First-principles data

| compound | space group | system | functional | result |
|---|---|---|---|---|
| Ni4YB | P6/mmm | scandium incorporated on the yttrium sublattice (18-fold site), 16.7% Sc-doped | PBEsol | a 4.892 Å; length of lattice vector c 6.863 Å; mean dopant–neighbour distance over the 18 closest atoms 2.809 Å; ΔV/V (per-atom volumes) -1.017 % |
| cubic perovskite cesium cadmium fluoride | Pm-3m | barium incorporated on the cesium sublattice, site fraction 1/8 | PBE | a 4.573 Å; mean dopant–neighbour distance over the 12 closest atoms 3.002 Å; ΔV/V (per-atom volumes) 0.916 % |